{"compound": "(2×1) Si(100) with one fluorine atom chemisorbed on each atom of the surface dimers", "system": "etch step (*O)(*Si)(*SiF)SiF + HF(g) → (*O)(*Si)SiF2 + *SiHF (HF breaking the Si-Si dimer bond; O inserted in one of its back bonds), 1.18 nm² surface cell", "method": "HSE06-D3(BJ)//r2SCAN+rVV10", "remark": "its k-points omit Γ, so the gap may be too wide", "calculated gap of the thin slab with its surface states (before the step) [eV]": 2.10, "highest occupied level of the slab (before the step, relative to vacuum) [eV]": -7.22, "lowest unoccupied level of the slab (before the step, relative to vacuum) [eV]": -5.11, "calculated gap of the thin slab with its surface states (at the transition state) [eV]": 2.09, "calculated gap of the thin slab with its surface states (with the products adsorbed) [eV]": 2.12}
{"compound": "β-Si3N4(0001) with 6.0 NH2 and 6.0 NH per nm²", "system": "etch step (*N)2(*NH)Sn(NH2) + HCl(g) → (*N)2(*NH)SnCl + NH3(g) (HCl replacing NH2; Sn in place of the reacting Si atom), 1.50 nm² cell", "method": "HSE06-D3(BJ)//r2SCAN+rVV10", "calculated gap of the thin slab with its surface states (before the step) [eV]": 4.05, "highest occupied level of the slab (before the step, relative to vacuum) [eV]": -4.85, "lowest unoccupied level of the slab (before the step, relative to vacuum) [eV]": -0.80, "calculated gap of the thin slab with its surface states (after the step, with any gaseous product gone) [eV]": 4.11, "highest occupied level of the slab (after the step, with any gaseous product gone, relative to vacuum) [eV]": -5.20, "lowest unoccupied level of the slab (after the step, with any gaseous product gone, relative to vacuum) [eV]": -1.09}
{"compound": "α-cristobalite SiO2(101) at a single-silanol coverage of 4.9 groups/nm²", "system": "etch step (*O)3Ti(OH) + HCl(g) → (*O)3TiCl + H2O(g) (HCl replacing OH; Ti in place of the reacting Si atom), 1.63 nm² surface cell", "method": "HSE06-D3(BJ)//r2SCAN+rVV10", "calculated gap of the thin slab with its surface states (before the step) [eV]": 6.40, "highest occupied level of the slab (before the step, relative to vacuum) [eV]": -9.17, "lowest unoccupied level of the slab (before the step, relative to vacuum) [eV]": -2.77, "calculated gap of the thin slab with its surface states (after the step, with any gaseous product gone) [eV]": 5.95, "highest occupied level of the slab (after the step, with any gaseous product gone, relative to vacuum) [eV]": -9.14, "lowest unoccupied level of the slab (after the step, with any gaseous product gone, relative to vacuum) [eV]": -3.20}
{"compound": "bare AlN(10-10)", "system": "etch step NF3(g) → 3 F (each on 1 Al) + N (on 1 Al and 1 N) (NF3 breaking its N-F bond), 0.93 nm² cell", "method": "HSE06-D3(BJ)//r2SCAN+rVV10", "calculated gap of the thin slab with its surface states (before the step) [eV]": 3.89, "highest occupied level of the slab (before the step, relative to vacuum) [eV]": -6.34, "lowest unoccupied level of the slab (before the step, relative to vacuum) [eV]": -2.45, "calculated gap of the thin slab with its surface states (with the products adsorbed) [eV]": 3.27}
{"compound": "(2×1) Ge(100) with one hydrogen atom chemisorbed on each atom of the surface dimers", "system": "etch step (*Ge)GeF3 + H2O(g) → *GeH + GeF3(OH)(g) (H2O breaking the last Ge-Ge back bond; once the site has reacted with 2 HF), 1.28 nm² surface cell", "method": "HSE06-D3(BJ)//r2SCAN+rVV10", "remark": "its k-points omit Γ, so the gap may be too wide", "calculated gap of the thin slab with its surface states (before the step) [eV]": 1.85, "highest occupied level of the slab (before the step, relative to vacuum) [eV]": -5.67, "lowest unoccupied level of the slab (before the step, relative to vacuum) [eV]": -3.82, "calculated gap of the thin slab with its surface states (at the transition state) [eV]": 1.84}
{"compound": "hydrogen-terminated Si(001)-2×1 surface", "system": "reaction GeCl2(g) + H* → GeHCl2* (insertion in a surface bond) at a surface Ge atom next to Si, 2.36 nm² supercell", "method": "r2SCAN+rVV10", "remark": "its k-points omit Γ, so the gap may be too wide", "calculated gap of the thin slab with its surface states (before the step) [eV]": 1.98, "calculated gap of the thin slab with its surface states (at the transition state) [eV]": 1.43, "calculated gap of the thin slab with its surface states (with the products adsorbed) [eV]": 1.98}
{"compound": "TiO2(101) (anatase, clean surface)", "system": "etch step SF4(g) → F (on 1 Ti) + SF3 (on 1 O) (SF4 breaking its S-F bond), 1.16 nm² surface cell", "method": "HSE06-D3(BJ)//r2SCAN+rVV10", "calculated gap of the thin slab with its surface states (before the step) [eV]": 4.04, "highest occupied level of the slab (before the step, relative to vacuum) [eV]": -8.58, "lowest unoccupied level of the slab (before the step, relative to vacuum) [eV]": -4.54, "calculated gap of the thin slab with its surface states (with the products adsorbed) [eV]": 4.03}
{"compound": "monolayer h-BN", "system": "reaction MoCl5 → MoCl4* + Cl* (dissociative adsorption), 1.35 nm² supercell", "method": "HSE06-D3(BJ)//r2SCAN+rVV10", "calculated gap of the thin slab with its surface states (before the step) [eV]": 6.08, "highest occupied level of the slab (before the step, relative to vacuum) [eV]": -7.00, "lowest unoccupied level of the slab (before the step, relative to vacuum) [eV]": -0.92}
{"compound": "(0001) face of 4H-SiC with every outermost silicon atom terminated by a single OH", "system": "etch step (*C)3Si(OH) + H2O(g) → (*C)2Si(OH)2 + *CH (H2O breaking the Si-C back bond), 0.98 nm² surface cell", "method": "HSE06-D3(BJ)//r2SCAN+rVV10", "remark": "on the hexagonally stacked one of this polytype's two terraces; the saddle covers only a later part of the step", "calculated gap of the thin slab with its surface states (at the transition state) [eV]": 3.17}
{"compound": "fluorinated monoclinic ZrO2(-111), with 18.0 F per nm²", "system": "etch step *ZrF5 + HF(g) → *ZrF5-F + H (on 1 O) (HF splitting its H-F bond), 1.33 nm² surface cell", "method": "r2SCAN+rVV10", "remark": "the surface is metastable, as it has a lower form", "calculated gap of the thin slab with its surface states (before the step) [eV]": 4.71, "calculated gap of the thin slab with its surface states (at the transition state) [eV]": 4.64}